SOGGA run on tetragonal AuNb8(100) slab [No. 139], d_slab = 4.8 Å (remark: doubtful: it includes the strain energy of another functional's geometry) finished: surface energy γ = 2.97 J m-2
AM05 run on monoclinic CuMg11Y [No. 12], Cu_Mg^{0} defect (next to 1 Cu, 12 Mg and 1 Y), supercell size: 52 atoms finished: DOS within ~0.4 eV of EF = 0.504 states/eV per atom
DFT-PBEsol run on CdSnZn2Te4 [I-4] (remark: doubtful: the cell is unstable against strain in DFT) finished: C11 = 51.67 GPa, C12 = 37.35 GPa, C13 = 35.26 GPa, C33 = 44.21 GPa, C44 = -9.07 GPa
DFT (LDA) run on orthorhombic Ni5Pt6Si(010) slab [No. 65], d_slab = 11.5 Å finished: theoretical energy gap = 0.00 eV